DFT results

ZrNb2N (P4/nmm, tetragonal)
functional: DFT-r2SCAN
volume: 15.4 Å³ per atom

Cu4TiSiSe2Te4 (Cm, monoclinic)
functional: DFT-PBEsol
volume: 22.3 Å³ per atom